DFT results

- Au9Ti (C2/m, No. 12): r2SCAN theoretical band gap 0.00 eV
- scandium monogermanide(001) surface (I4_1/amd, No. 141), 10.0 Å film: PBEsol theoretical band gap 0.00 eV
- BaMnP (P4/nmm): HSE06 theoretical band gap 0.00 eV
- SnCu2Sc2(101) surface (P4/mbm, No. 127), 4.7 Å film: r2SCAN theoretical band gap 0.00 eV